Compound	Symmetry	Case	Method	Remark	Result
monoclinic Ga2O3	-	point defect C_O, O site with 4 Ga ligands, mean bond length 2.01 Å, net spin moment 1 μB when the charge is -1 and 0 μB when it is -2, metastable geometry at charge -1	DD-r2SCAN	such values missed their lab check	relaxation energy (charge -1, from the geometry of charge -2) 1.12 eV; Huang Rhys factor (charge -1, from the geometry of charge -2) 26; effective phonon energy (charge -1, along the -1/-2 configuration coordinate) 36 meV; relaxation energy (charge -2, from the geometry of charge -1) 1.25 eV; Huang Rhys factor (charge -2, from the geometry of charge -1) 26; effective phonon energy (charge -2, along the -1/-2 configuration coordinate) 42 meV
beta-Si3N4	P6_3/m	point defect Re_Si, total magnetic moment 1 μB for q = +2 and 2 μB for q = +1	HISS	such values missed their lab check	relaxation energy (charge +2, from the geometry of charge +1) 0.85 eV; Huang Rhys factor (charge +2, from the geometry of charge +1) 19; effective phonon energy (charge +2, along the +2/+1 configuration coordinate) 37 meV; relaxation energy (charge +1, from the geometry of charge +2) 0.86 eV; Huang Rhys factor (charge +1, from the geometry of charge +2) 19; effective phonon energy (charge +1, along the +2/+1 configuration coordinate) 37 meV
InGaZnO4	P2/m	vacancy of Ga, with its cations ordered, net spin 0 μB at charge -1 and 1 μB at charge -2, in a metastable form at charge -1	HISS	one charge is never the lowest (negative U); the same atoms are lower as another defect; a lower electronic state was found; one charge would lose its carrier to a band; such values missed their lab check	relaxation energy (charge -1, from the geometry of charge -2) 0.78 eV; Huang Rhys factor (charge -1, from the geometry of charge -2) 23; effective phonon energy (charge -1, along the -1/-2 configuration coordinate) 26 meV; relaxation energy (charge -2, from the geometry of charge -1) 0.97 eV; Huang Rhys factor (charge -2, from the geometry of charge -1) 28; effective phonon energy (charge -2, along the -1/-2 configuration coordinate) 29 meV
α-Ge	-	nearest-neighbor N_Ge–Si_Ge pair, total magnetic moment 1 μB for q = 0 and 0 μB for q = -1	r2SCAN meta-GGA	from an extrapolated curve; such values missed their lab check	relaxation energy (charge 0, from the geometry of charge -1) 0.23 eV; Huang Rhys factor (charge 0, from the geometry of charge -1) 16
quartz (SiO2)	P3_221	point defect P_O, total magnetic moment 1 μB for q = 0 and 0 μB for q = -1	HISS	such values missed their lab check	relaxation energy (charge 0, from the geometry of charge -1) 1.03 eV; Huang Rhys factor (charge 0, from the geometry of charge -1) 19; effective phonon energy (charge 0, along the 0/-1 configuration coordinate) 42 meV; relaxation energy (charge -1, from the geometry of charge 0) 1.03 eV; Huang Rhys factor (charge -1, from the geometry of charge 0) 19; effective phonon energy (charge -1, along the 0/-1 configuration coordinate) 44 meV
monoclinic HfO2	-	point defect N_O, O site with 3 Hf ligands, mean bond length 2.08 Å, net spin moment 1 μB when the charge is +4 and 0 μB when it is +3, metastable geometry at charge +3	DD-r2SCAN	it has rearranged away from the named sites; one charge is never the lowest (negative U); such values missed their lab check	relaxation energy (charge +4, from the geometry of charge +3) 1.86 eV; Huang Rhys factor (charge +4, from the geometry of charge +3) 55; effective phonon energy (charge +4, along the +4/+3 configuration coordinate) 30 meV; relaxation energy (charge +3, from the geometry of charge +4) 1.84 eV; Huang Rhys factor (charge +3, from the geometry of charge +4) 40; effective phonon energy (charge +3, along the +4/+3 configuration coordinate) 43 meV
hexagonal La2O3	P-3m1	point defect V_La, net magnetization 0 μB (q = -1), 1 μB (q = -2), metastable geometry for q = -2	HISS	a lower electronic state was found; one charge is never the lowest (negative U); such values missed their lab check	relaxation energy (charge -1, from the geometry of charge -2) 3.32 eV; relaxation energy (charge -2, from the geometry of charge -1) 3.48 eV
alpha-GaN	-	point defect N_Ga, total magnetic moment 1 μB for q = +1 and 0 μB for q = 0	HISS	such values missed their lab check	relaxation energy (charge +1, from the geometry of charge 0) 0.76 eV; Huang Rhys factor (charge +1, from the geometry of charge 0) 16; effective phonon energy (charge +1, along the +1/0 configuration coordinate) 41 meV; relaxation energy (charge 0, from the geometry of charge +1) 0.72 eV; Huang Rhys factor (charge 0, from the geometry of charge +1) 17; effective phonon energy (charge 0, along the +1/0 configuration coordinate) 38 meV
diamond cubic Si	-	point defect V_Si, total magnetic moment 0 μB for q = 0 and 1 μB for q = -1	HISS	the spin is unsure; a lower electronic state was found; such values missed their lab check	relaxation energy (charge 0, from the geometry of charge -1) 0.20 eV; Huang Rhys factor (charge 0, from the geometry of charge -1) 14; effective phonon energy (charge 0, along the 0/-1 configuration coordinate) 14 meV; relaxation energy (charge -1, from the geometry of charge 0) 0.26 eV; Huang Rhys factor (charge -1, from the geometry of charge 0) 16; effective phonon energy (charge -1, along the 0/-1 configuration coordinate) 16 meV
zinc-blende SiGe	-	point defect Tc_Si, ordered alloy, total magnetic moment 1 μB for q = 0 and 0 μB for q = -1	HSE06 hybrid DFT	such values missed their lab check	relaxation energy (charge 0, from the geometry of charge -1) 0.06 eV; Huang Rhys factor (charge 0, from the geometry of charge -1) 2.2; effective phonon energy (charge 0, along the 0/-1 configuration coordinate) 25 meV; relaxation energy (charge -1, from the geometry of charge 0) 0.06 eV; Huang Rhys factor (charge -1, from the geometry of charge 0) 2.2; effective phonon energy (charge -1, along the 0/-1 configuration coordinate) 26 meV
4H-SiC	P63mc	Ir on Si's site, on the hexagonal site of Si, net spin 1 μB at charge 0 and 2 μB at charge -1	HISS	such values missed their lab check	relaxation energy (charge 0, from the geometry of charge -1) 0.33 eV; Huang Rhys factor (charge 0, from the geometry of charge -1) 4.7; effective phonon energy (charge 0, along the 0/-1 configuration coordinate) 60 meV; relaxation energy (charge -1, from the geometry of charge 0) 0.33 eV; Huang Rhys factor (charge -1, from the geometry of charge 0) 4.6; effective phonon energy (charge -1, along the 0/-1 configuration coordinate) 62 meV
zinc-blende GaP	F-43m	nearest-neighbor O_P–Zn_Ga pair, total magnetic moment 0 μB for q = 0 and 1 μB for q = -1	r2SCAN meta-GGA	one charge is never the lowest (negative U); such values missed their lab check	relaxation energy (charge 0, from the geometry of charge -1) 0.66 eV; relaxation energy (charge -1, from the geometry of charge 0) 0.10 eV
HfZrO4	Pc	W on Hf's site, net spin 3 μB at charge -1 and 2 μB at charge -2	DD-r2SCAN	one charge is never the lowest (negative U); such values missed their lab check	relaxation energy (charge -1, from the geometry of charge -2) 1.26 eV; Huang Rhys factor (charge -1, from the geometry of charge -2) 44; effective phonon energy (charge -1, along the -1/-2 configuration coordinate) 24 meV; effective phonon energy (charge -2, along the -1/-2 configuration coordinate) 25 meV
wurtzite AlN	-	nearest-neighbor Be_Al–V_Al pair, total magnetic moment 0 μB for q = -2 and 1 μB for q = -3	HSE06 hybrid DFT	the spin is unsure; may be a broken-symmetry spin state; the pair isn't bound at some charges; such values missed their lab check	relaxation energy (charge -2, from the geometry of charge -3) 0.71 eV; Huang Rhys factor (charge -2, from the geometry of charge -3) 12; effective phonon energy (charge -2, along the -2/-3 configuration coordinate) 52 meV; relaxation energy (charge -3, from the geometry of charge -2) 0.81 eV; Huang Rhys factor (charge -3, from the geometry of charge -2) 13; effective phonon energy (charge -3, along the -2/-3 configuration coordinate) 56 meV
baddeleyite (ZrO2)	-	point defect S_O, O site with 3 Zr ligands, mean bond length 2.09 Å, net spin moment 1 μB when the charge is +5 and 0 μB when it is +4, metastable geometry at charge +4	DD-r2SCAN	it has rearranged away from the named sites; one charge is never the lowest (negative U); an unsure charge correction; such values missed their lab check	relaxation energy (charge +5, from the geometry of charge +4) 1.13 eV; Huang Rhys factor (charge +5, from the geometry of charge +4) 27; effective phonon energy (charge +5, along the +5/+4 configuration coordinate) 36 meV; relaxation energy (charge +4, from the geometry of charge +5) 1.25 eV; Huang Rhys factor (charge +4, from the geometry of charge +5) 28; effective phonon energy (charge +4, along the +5/+4 configuration coordinate) 40 meV
rutile SnO2	-	point defect W_Sn, total magnetic moment 0 μB for q = +2 and 1 μB for q = +1	DD-r2SCAN	such values missed their lab check	relaxation energy (charge +2, from the geometry of charge +1) 0.94 eV; Huang Rhys factor (charge +2, from the geometry of charge +1) 20; effective phonon energy (charge +2, along the +2/+1 configuration coordinate) 39 meV; relaxation energy (charge +1, from the geometry of charge +2) 0.94 eV; Huang Rhys factor (charge +1, from the geometry of charge +2) 21; effective phonon energy (charge +1, along the +2/+1 configuration coordinate) 39 meV
sinoite (Si2N2O)	-	point defect V_O, total magnetic moment 1 μB for q = +1 and 0 μB for q = 0	HSE06 hybrid DFT	one charge is never the lowest (negative U); such values missed their lab check	relaxation energy (charge +1, from the geometry of charge 0) 1.25 eV; Huang Rhys factor (charge +1, from the geometry of charge 0) 33; effective phonon energy (charge +1, along the +1/0 configuration coordinate) 33 meV; relaxation energy (charge 0, from the geometry of charge +1) 1.84 eV; Huang Rhys factor (charge 0, from the geometry of charge +1) 36; effective phonon energy (charge 0, along the +1/0 configuration coordinate) 47 meV
α-Al2O3	R-3c	vacancy of O, net spin 0 μB at charge 0 and 1 μB at charge -1	DD-r2SCAN	one charge is never the lowest (negative U); such values missed their lab check	relaxation energy (charge 0, from the geometry of charge -1) 2.00 eV; Huang Rhys factor (charge 0, from the geometry of charge -1) 44; effective phonon energy (charge 0, along the 0/-1 configuration coordinate) 40 meV; effective phonon energy (charge -1, along the 0/-1 configuration coordinate) 37 meV; emission width at 0 K (hole capture at charge -1) 0.73 eV
C	Fd-3m	F on C's site, net spin 0 μB at charge +1 and 1 μB at charge 0	HSE06 hybrid DFT	such values missed their lab check	relaxation energy (charge +1, from the geometry of charge 0) 0.14 eV; Huang Rhys factor (charge +1, from the geometry of charge 0) 3.0; effective phonon energy (charge +1, along the +1/0 configuration coordinate) 48 meV; relaxation energy (charge 0, from the geometry of charge +1) 0.26 eV; Huang Rhys factor (charge 0, from the geometry of charge +1) 4.0; effective phonon energy (charge 0, along the +1/0 configuration coordinate) 65 meV